GeLi2MoO6 (R-3, no. 148); DFT-PBEsol; computed energy band gap 2.38 eV